According to ωB97M-V/SMD//B3LYP-D4, the aqueous oxidation of the Si-As bond of SiH2(OH)-AsH2 (a cluster model of arsenic-doped silicon) by H2O2 with NH3 (stepwise oxidation mechanism, with 3 additional explicit waters, etchant as a preformed complex at 1 M) (remark: this method missed its lab check) has a Gibbs free energy of association of the separated reactants into the reactant complex at 25 °C of 22.0 kJ mol⁻¹, a first transition-state free energy with respect to infinitely separated reactants (silicon–oxygen bond formation and hydrogen transfer, 25 °C) of 47.1 kJ mol⁻¹, a G(adduct intermediate) − G(separated reactants) at 25 °C of 31.8 kJ mol⁻¹, a relative Gibbs energy of TS2 at 25 °C (forming As–O, breaking Si–As and O–O, transferring H, separated reactants = 0) of 57.7 kJ mol⁻¹ and a Gibbs free energy of the product complex relative to the separated reactants at 25 °C of -368.9 kJ mol⁻¹.

According to LC-ωPBE-D3(BJ)/SMD//B3LYP-D4, water attack on cluster-modeled TiO₂ (Ti(OH)₃-OTi(OH)₃) with Ti-O bond rupture in aqueous solution (neat H₂O, hydrolytic route, 6 added explicit H₂O) (remark: this method missed its lab check; includes the metal's uptake of water; the metal may hold too few waters; forms with a further bridge, which can be much lower, were left out) has a Gibbs free energy of association of the separated reactants into the reactant complex at 25 °C of -4.1 kJ mol⁻¹, an activation free energy ΔG‡ for breaking the Ti-O bond at 25 °C (referenced to infinitely separated reactants) of 23.6 kJ mol⁻¹ and a Gibbs free energy of the product complex relative to the separated reactants at 25 °C of 22.3 kJ mol⁻¹.

At the r²SCAN-D4/SMD//B3LYP-D4 level, the cleavage of the Ge–O bond by H₃PO₄ in water for the Ge(OH)F₂-OSiH₃ cluster model of oxidized SiGe (3 extra explicit H2O, [etchant] = 1 M, associative pathway) (remark: this method missed its lab check) shows a Gibbs free energy of association of the separated reactants into the reactant complex at 25 °C of 3.5 kJ mol⁻¹, a first transition-state free energy with respect to infinitely separated reactants (germanium–oxygen bond formation and hydrogen transfer, 25 °C) of 3.6 kJ mol⁻¹, a G_rel of the 1st intermediate (adduct, T = 25 °C, referenced to separated reactants) of -20.5 kJ mol⁻¹, a ΔG(separated reactants → transition state 2) for forming the Ge–O bond at 25 °C of -8.1 kJ mol⁻¹, a G_rel of intermediate 2 (adduct, 25 °C, reference: reactants at infinite separation) of -30.4 kJ mol⁻¹ and a ΔG(separated reactants → adduct IM3) at 25 °C of -21.0 kJ mol⁻¹.

According to ωB97M-V/SMD//B3LYP-D4, the breaking of the Ta-O bond in a cluster model of Ta₂O₅, TaO(OH)₂-OTaO(OH)₂, on reaction with HF in the aqueous phase (no added explicit waters, c(etchant) = 1 mol dm⁻³, path starting with coordination of the new group to the metal) (remark: this method missed its lab check; includes the metal's uptake of water; the metal may hold too few waters; forms with a further bridge, which can be much lower, were left out) has a Gibbs free energy of association of the separated reactants into the reactant complex at 25 °C of -5.7 kJ mol⁻¹, a first transition-state free energy with respect to infinitely separated reactants (tantalum–fluorine bond formation and hydrogen transfer, 25 °C) of -3.1 kJ mol⁻¹, a relative free energy of the pre-cleavage intermediate carrying a new non-aqua ligand on the metal (25 °C, sum of isolated reactants set to zero) of -69.6 kJ mol⁻¹, a Gibbs energy of the Ta–O cleavage transition state (TS2) at 25 °C measured from the reactants at infinite separation of 1.7 kJ mol⁻¹ and a Gibbs free energy of the product complex relative to the separated reactants at 25 °C of -12.6 kJ mol⁻¹.

At the ωB97M-V/C-PCM//B3LYP-D4 level, Si-H oxidation in Si(OSiH₃)₃-H by aqueous Cl₂ (Si native oxide cluster model) (+3 explicit H2O, 1 M etchant, 1-step oxidation) (remark: this method missed its lab check) shows a Gibbs free energy of association of the separated reactants into the reactant complex at 25 °C of 42.1 kJ mol⁻¹, a Gibbs energy of the transition state relative to the separated reactants (Si-O forms, H-Cl forms, Si-H breaks, Cl-Cl breaks and H transfer, 25 °C) of 54.3 kJ/mol and a Gibbs free energy of the product complex relative to the separated reactants at 25 °C of -291.5 kJ mol⁻¹.

At the ωB97M-V/C-PCM//B3LYP-D4 level, the aqueous cleavage of the Mo-O bond of MoO2(OH)-OMoO2OH (a cluster model of MoO3) by water (3 further explicit waters, in pure water, hydrolysis) (remark: this method missed its lab check; includes the metal's uptake of water; the metal may hold too few waters; forms with a further bridge, which can be much lower, were left out) shows a Gibbs free energy of association of the separated reactants into the reactant complex at 25 °C of -28.4 kJ mol⁻¹ and a Gibbs free energy of the product complex relative to the separated reactants at 25 °C of 8.0 kJ mol⁻¹.

At the PBE0-D3(BJ)/SMD//B3LYP-D4 level, the combined attack of H₃PO₄ and H₃O⁺ on BF₂–OSi(OH)₃ with B–O bond rupture in water (molecular model of borosilicate glass) (microsolvated by 3 additional H2O, c(preassociated etchant) = 1 mol/L, associative path) (remark: this method missed its lab check) shows a Gibbs free energy of association of the separated reactants into the reactant complex at 25 °C of 15.7 kJ mol⁻¹, a first transition-state free energy with respect to infinitely separated reactants (boron–oxygen bond formation and hydrogen transfer, 25 °C) of 28.2 kJ mol⁻¹, a G_rel of the 1st intermediate (adduct, T = 25 °C, referenced to separated reactants) of -17.0 kJ mol⁻¹, a free energy of the hydrogen-transfer transition state TS2 with respect to the isolated reactants at 25 °C of 3.2 kJ mol⁻¹, a G_rel of intermediate 2 (adduct, 25 °C, reference: reactants at infinite separation) of -3.5 kJ mol⁻¹ and a G_rel of the 3rd TS (B-O bond-breaking step, T = 25 °C, zero at isolated reactants) of 37.0 kJ mol⁻¹.

According to LC-ωPBE-D3(BJ)/SMD//B3LYP-D4, the aqueous cleavage of the Si-O bond of Si(OSiH3)3-OSiH3 (a cluster model of SiO2) by OH⁻ with N(CH3)4⁺ (3 further explicit waters, etchant at 1 mol/L, its parts already together, associative path) (remark: this method missed its lab check) has a Gibbs free energy of association of the separated reactants into the reactant complex at 25 °C of 29.0 kJ mol⁻¹, a ΔG‡(TS1) vs. separated reactants (Si–O formation, 25 °C) of 53.2 kJ mol⁻¹, a G(adduct intermediate) − G(separated reactants) at 25 °C of -0.2 kJ mol⁻¹, a Gibbs energy of the Si–O cleavage transition state (TS2) at 25 °C measured from the reactants at infinite separation of 30.3 kJ mol⁻¹ and a Gibbs free energy of the product complex relative to the separated reactants at 25 °C of -19.4 kJ mol⁻¹.

According to LC-ωPBE-D3(BJ)/SMD//B3LYP-D4, Si-H bond oxidation by Cl₂ in aqueous solution (Si cluster model Si(SiH₃)₃-H) (3 further explicit waters, etchant at 1 mol/L) (remark: this method missed its lab check) has a Gibbs free energy of association of the separated reactants into the reactant complex at 25 °C of 25.4 kJ mol⁻¹ and a Gibbs free energy of the product complex relative to the separated reactants at 25 °C of -300.4 kJ mol⁻¹.

According to ωB97M-V/C-PCM//B3LYP-D4, the aqueous oxidation of the Si-Ge bond of Si(GeH3)3-GeH3 (a cluster model of SiGe) by peracetic acid with HF (3 further explicit waters, etchant at 1 mol/L, its parts already together, one-step oxidation) (remark: this method missed its lab check) has a Gibbs free energy of association of the separated reactants into the reactant complex at 25 °C of 47.7 kJ mol⁻¹, a Gibbs energy of the transition state relative to the separated reactants (Si-O forms, Ge-O forms, Si-Ge breaks, O-O breaks and 3 H transfers, 25 °C) of 129.3 kJ mol⁻¹ and a Gibbs free energy of the product complex relative to the separated reactants at 25 °C of -374.6 kJ mol⁻¹.

At the r²SCAN-D4/SMD//B3LYP-D4 level, the aqueous cleavage of the Si-N bond of Si(OH)3-NH2 (a cluster model of silicon nitride) by HF2⁻ (1 further explicit water, etchant at 1 mol/L, associative path) (remark: this method missed its lab check; with so few waters the separated reactants lie too high, so the etchant seems too reactive) shows a Gibbs free energy of association of the separated reactants into the reactant complex at 25 °C of -0.3 kJ mol⁻¹, a first transition-state free energy with respect to infinitely separated reactants (silicon–fluorine bond formation and hydrogen transfer, 25 °C) of 44.3 kJ mol⁻¹, a G_rel of the 1st intermediate (adduct, T = 25 °C, referenced to separated reactants) of 18.0 kJ mol⁻¹, a relative Gibbs energy of TS2 (2 H transfers, 25 °C, separated reactants = 0) of 26.4 kJ mol⁻¹, a G_rel of intermediate 2 (adduct, 25 °C, reference: reactants at infinite separation) of -24.9 kJ mol⁻¹ and a G_rel of the 3rd TS (Si-N bond-breaking step, T = 25 °C, zero at isolated reactants) of -14.7 kJ mol⁻¹.

At the ωB97M-V/SMD//B3LYP-D4 level, aqueous-phase Si–H hydrolysis by H2O in the Si(SiH₃)₃-H cluster model of Si (no additional explicit H2O molecules, 1 mol/L etchant, direct route without an adduct) (remark: this method missed its lab check) shows a Gibbs free energy of association of the separated reactants into the reactant complex at 25 °C of 10.9 kJ mol⁻¹, a ΔG(separated reactants → TS) at 25 °C for Si–H rupture accompanied by Si–O formation and H transfer of 189.6 kJ mol⁻¹ and a Gibbs free energy of the product complex relative to the separated reactants at 25 °C of -21.5 kJ mol⁻¹.

At the ωB97M-V/SMD//B3LYP-D4 level, the aqueous cleavage of the Si-N bond of Si(NH2)(OH)2-NHSiH3 (a cluster model of silicon nitride) by water (helped by NH3) (3 further explicit waters, etchant at 1 mol/L, associative path) (remark: this method missed its lab check) shows a Gibbs free energy of association of the separated reactants into the reactant complex at 25 °C of 27.5 kJ mol⁻¹, a first transition-state free energy with respect to infinitely separated reactants (silicon–oxygen bond formation and hydrogen transfer, 25 °C) of 49.5 kJ mol⁻¹, a G_rel of the 1st intermediate (adduct, T = 25 °C, referenced to separated reactants) of 26.2 kJ mol⁻¹, a G_rel of intermediate 2 (adduct, 25 °C, reference: reactants at infinite separation) of -1.3 kJ mol⁻¹, a ΔG(separated reactants → H-transfer TS3) at 25 °C of 42.5 kJ mol⁻¹ and a ΔG(separated reactants → adduct IM3) at 25 °C of 34.8 kJ mol⁻¹.

According to r²SCAN-D4/SMD//B3LYP-D4, Si-Ge bond breaking by H2O, with assistance from H₃PO₄, in the water-solvated Si(OH)₃-GeH₃ cluster model of SiGe (3 extra explicit H2O, [etchant] = 1 M, associative pathway) (remark: this method missed its lab check) has a Gibbs free energy of association of the separated reactants into the reactant complex at 25 °C of 9.7 kJ mol⁻¹, a ΔG‡(TS1) vs. separated reactants (Si–O formation, 25 °C) of 66.1 kJ mol⁻¹, a G_rel of the 1st intermediate (adduct, T = 25 °C, referenced to separated reactants) of 63.8 kJ mol⁻¹, a ΔG(separated reactants → TS2) for Si–Ge bond cleavage with transfer of hydrogen at 25 °C of 80.5 kJ mol⁻¹, a free energy of intermediate 2, with the bond cleaved and a new group on the centre, relative to the isolated reactants at 25 °C of 54.5 kJ mol⁻¹ and a Gibbs energy ΔG of transition state 3 (involving 2 hydrogen transfers) at 25 °C referenced to the reactants at infinite separation of 45.7 kJ mol⁻¹.

According to r²SCAN-D4/SMD//B3LYP-D4, F⁻-induced Si-O bond rupture with NH₄⁺ present in the Si(OSiH₃)₃-OH cluster model of SiO₂ in aqueous media (microsolvated by 3 additional H2O, c(preassociated etchant) = 1 mol/L, associative path) (remark: this method missed its lab check) has a Gibbs free energy of association of the separated reactants into the reactant complex at 25 °C of 11.0 kJ mol⁻¹, a G(adduct intermediate) − G(separated reactants) at 25 °C of 24.5 kJ mol⁻¹, a ΔG(separated reactants → TS2) for Si–O bond cleavage with transfer of hydrogen at 25 °C of 59.2 kJ mol⁻¹ and a Gibbs free energy of the product complex relative to the separated reactants at 25 °C of 44.4 kJ mol⁻¹.

According to PBE0-D3(BJ)/SMD//B3LYP-D4, the aqueous oxidation of the Si-Si bond of Si(OH)3-Si(SiH3)(GeH3)2 (a cluster model of SiGe) by peracetic acid (3 further explicit waters, etchant at 1 mol/L, multistep oxidation) (remark: this method missed its lab check) has a Gibbs free energy of association of the separated reactants into the reactant complex at 25 °C of 7.7 kJ mol⁻¹, a first transition-state free energy with respect to infinitely separated reactants (silicon–oxygen bond formation and hydrogen transfer, 25 °C) of 74.9 kJ mol⁻¹, a G_rel of the 1st intermediate (adduct, T = 25 °C, referenced to separated reactants) of 58.6 kJ mol⁻¹, a G_rel of intermediate 2 (adduct, 25 °C, reference: reactants at infinite separation) of 41.7 kJ mol⁻¹, a Gibbs energy of the third transition state relative to the separated reactants (Si-O forming, Si-Si breaking, O-O breaking and H transfer, 25 °C) of 56.9 kJ mol⁻¹ and a Gibbs free energy of the product complex relative to the separated reactants at 25 °C of -489.4 kJ mol⁻¹.

At the PBE0-D3(BJ)/SMD//B3LYP-D4 level, the aqueous cleavage of the Si-H bond of Si-H on the dimer of a nine-atom cage cut from Si(100) and capped with H (a cluster model of silicon) by water (helped by NH3) (3 extra explicit H2O, [etchant] = 1 M, associative pathway) (remark: this method missed its lab check) shows a Gibbs free energy of association of the separated reactants into the reactant complex at 25 °C of 29.0 kJ mol⁻¹, a first transition-state free energy with respect to infinitely separated reactants (silicon–oxygen bond formation and hydrogen transfer, 25 °C) of 73.0 kJ mol⁻¹, a G(adduct intermediate) − G(separated reactants) at 25 °C of 61.6 kJ mol⁻¹, a free energy of the second transition state (Si–H bond breaking with 2 hydrogen transfers) with respect to the isolated reactants at 25 °C of 97.1 kJ mol⁻¹ and a Gibbs free energy of the product complex relative to the separated reactants at 25 °C of -23.2 kJ mol⁻¹.

At the r²SCAN-D4/SMD//B3LYP-D4 level, Ti-O bond breaking by aqueous H₂O₂ in the TiF₃-OSi(OH)₃ cluster model of Ti silicate without splitting the etchant's O-O bond (3 additional explicit water molecules, 1 M etchant, pathway in which the metal first binds the incoming group) (remark: this method missed its lab check; includes the metal's uptake of water; the metal may hold too few waters; forms with a further bridge, which can be much lower, were left out) shows a Gibbs free energy of association of the separated reactants into the reactant complex at 25 °C of -40.3 kJ mol⁻¹, a ΔG‡(TS1) vs. separated reactants (Ti–O formation, 25 °C) of -12.2 kJ mol⁻¹, a free energy of intermediate 1 (bond not yet cleaved, new ligand other than water bound to the metal) at 25 °C with respect to the separated reactants of -40.3 kJ mol⁻¹, a relative free energy of the bond-intact second intermediate bearing a new non-aqua ligand on the metal (25 °C, sum of isolated reactants set to zero) of -22.4 kJ mol⁻¹, a free-energy change from the separated reactants to the third intermediate at 25 °C (scissile bond intact, incoming non-water group coordinated to the metal) of -47.0 kJ mol⁻¹ and a free energy of the fourth intermediate referenced to the isolated reactants, bond still whole with a new group other than water on the metal, T = 25 °C of -36.7 kJ mol⁻¹.

At the LC-ωPBE-D3(BJ)/SMD//B3LYP-D4 level, the cleavage of the Ge–Si bond by aqueous HF₂⁻ in the GeH₂(SiH₃)-SiH₃ cluster model of SiGe (explicit solvation by 4 extra waters, 1 molar etchant, direct channel, not via an adduct) (remark: this method missed its lab check) shows a Gibbs free energy of association of the separated reactants into the reactant complex at 25 °C of 26.3 kJ mol⁻¹, a G(TS) − G(separated reactants) at 25 °C for forming Ge-F, breaking Ge-Si and transferring H of 166.6 kJ mol⁻¹ and a Gibbs free energy of the product complex relative to the separated reactants at 25 °C of 22.2 kJ mol⁻¹.

According to ωB97M-V/C-PCM//B3LYP-D4, the Si–O bond-breaking reaction of H₃PO₄ with the tin silicate cluster Si(OH)₃-OSn(OH)₃ in water (3 extra explicit H2O, [etchant] = 1 M, associative pathway) (remark: this method missed its lab check; includes the metal's uptake of water; the metal may hold too few waters; forms with a further bridge, which can be much lower, were left out) has a Gibbs free energy of association of the separated reactants into the reactant complex at 25 °C of -51.6 kJ mol⁻¹, a G_rel of the 1st intermediate (adduct, T = 25 °C, referenced to separated reactants) of -27.9 kJ mol⁻¹ and a ΔG(separated reactants → adduct IM3) at 25 °C of -3.6 kJ mol⁻¹.

According to ωB97M-V/C-PCM//B3LYP-D4, the breaking of the Nb-O bond in a cluster model of Nb₂O₅, NbO(OH)₂-ONbO(OH)₂, on reaction with H₃PO₄ in the aqueous phase (3 additional explicit water molecules, 1 M etchant, pathway in which the metal first binds the incoming group) (remark: this method missed its lab check; includes the metal's uptake of water; the metal may hold too few waters; forms with a further bridge, which can be much lower, were left out) has a Gibbs free energy of association of the separated reactants into the reactant complex at 25 °C of -45.5 kJ mol⁻¹, a ΔG‡(TS1) vs. separated reactants (Nb–O formation, 25 °C) of -38.0 kJ mol⁻¹, a relative free energy of the pre-cleavage intermediate carrying a new non-aqua ligand on the metal (25 °C, sum of isolated reactants set to zero) of -80.5 kJ mol⁻¹, a Gibbs energy of the Nb–O cleavage transition state (TS2) at 25 °C measured from the reactants at infinite separation of -48.7 kJ mol⁻¹ and a Gibbs free energy of the product complex relative to the separated reactants at 25 °C of -64.0 kJ mol⁻¹.

At the LC-ωPBE-D3(BJ)/SMD//B3LYP-D4 level, cleavage of the Si(OH)-Si back bond (the Si-Si bond) by aqueous HF₂⁻ and NH₄⁺ at a corner of a ten-atom Si cluster capped with H, representing a Si(111) face (microsolvated by 3 additional H2O, c(preassociated etchant) = 1 mol/L, associative path) (remark: this method missed its lab check) shows a Gibbs free energy of association of the separated reactants into the reactant complex at 25 °C of 15.0 kJ mol⁻¹, a ΔG‡(TS1) vs. separated reactants (Si–F formation, 25 °C) of 60.6 kJ mol⁻¹, a G_rel of the 1st intermediate (adduct, T = 25 °C, referenced to separated reactants) of 53.5 kJ mol⁻¹, a free energy of intermediate 2, with the bond cleaved and a new group on the centre, relative to the isolated reactants at 25 °C of 75.1 kJ mol⁻¹, a Gibbs energy ΔG of transition state 3 (involving 2 hydrogen transfers) at 25 °C referenced to the reactants at infinite separation of 95.0 kJ mol⁻¹ and a Gibbs free energy of the product complex relative to the separated reactants at 25 °C of -50.8 kJ mol⁻¹.

At the ωB97M-V/C-PCM//B3LYP-D4 level, the aqueous cleavage of the Al-N bond of AlF2(H2O)-NHAl(OH)2(H2O) (a cluster model of AlN) by HF2⁻ (3 further explicit waters, etchant at 1 mol/L, a path on which the metal first binds the new group) (remark: this method missed its lab check; includes the metal's uptake of water; the metal may hold too few waters; forms with a further bridge, which can be much lower, were left out) shows a Gibbs free energy of association of the separated reactants into the reactant complex at 25 °C of -20.9 kJ mol⁻¹, a ΔG‡(TS1) vs. separated reactants (Al–F formation, 25 °C) of -4.8 kJ mol⁻¹, a free energy of intermediate 1 (bond not yet cleaved, new ligand other than water bound to the metal) at 25 °C with respect to the separated reactants of -42.9 kJ mol⁻¹, a ΔG(separated reactants → transition state 2) for forming the Al–F bond at 25 °C of -24.5 kJ mol⁻¹, a relative free energy of the bond-intact second intermediate bearing a new non-aqua ligand on the metal (25 °C, sum of isolated reactants set to zero) of -68.1 kJ mol⁻¹ and a G_rel of the 3rd TS (Al-N bond-breaking step, T = 25 °C, zero at isolated reactants) of -24.5 kJ mol⁻¹.

At the r²SCAN-D4/SMD//B3LYP-D4 level, the aqueous oxidation of the Si-H bond of SiH2(NH2)-H (a cluster model of hydrogen-rich nitride or polysilazane) by peracetic acid (3 more waters included explicitly, 1 mol dm⁻³ etchant, oxidation proceeds stepwise) (remark: this method missed its lab check) shows a Gibbs free energy of association of the separated reactants into the reactant complex at 25 °C of 17.2 kJ mol⁻¹, a G(adduct intermediate) − G(separated reactants) at 25 °C of -25.3 kJ mol⁻¹, a ΔG(TS2) vs. separated reactants (H–O forming, Si–H and O–O breaking, 25 °C) of -4.3 kJ mol⁻¹ and a Gibbs free energy of the product complex relative to the separated reactants at 25 °C of -455.1 kJ mol⁻¹.